Task: estimate the AM05 result for Zr6Al2GaC3 in C2/m (remark: doubtful: it includes the strain energy of another functional's geometry).
Answer: formation energy referenced to the R-3m phases of Zr2GaC and Zr2AlC 3.844 meV atom⁻¹